First-principles data

Ruddlesden-Popper Sr4Zr3O10, stress-free by HSE06 on r2SCAN+rVV10 geometries (remark: not checked against measurements; the Ruddlesden-Popper cell can't hold tilts that may lower it) -> energy relative to 3 perovskite SrZrO3 + 1 rock-salt SrO 61.9 meV per formula unit